First-principles data

freestanding ZrO2 membrane with (100) faces and 6 cation layers, derived from the polar oIII polymorph (Pca2_1), polar axis c, 1×2 cell, bare, doped with 1 Ti for Zr per 51 Å² cell, dopants in the second cation layer; one-shot HSE06 on r2SCAN+rVV10 orbitals and geometries (remark: not checked against measurements; the doped film is only metastable); solution energy (taking up rutile TiO2 and giving off monoclinic ZrO2): 0.097 eV per Ti